Computed values

Ga₅N₃As₂ in C2 | r²SCAN | theoretical energy gap 0.9 eV